Compound & Symmetry & Method & Result \\
\hline
Ra2CuBr6 & No. 14 & r2SCAN+U+rVV10 & field gradient Vzz (Ra) 7.99 ×10²¹ V/m²; field gradient's asymmetry (Ra) 0.89; field gradient Vzz (Cu) -12.2 ×10²¹ V/m²; field gradient's asymmetry (Cu) 0.07; quadrupole coupling size (Cu) 64.8 MHz; highest NQR line (Cu) 32.4 MHz \\
Ti6Ir2N & C2/m & r²SCAN & wavelength (dip in reflectance) 440 nm; reflectance (dip in reflectance) 43 % \\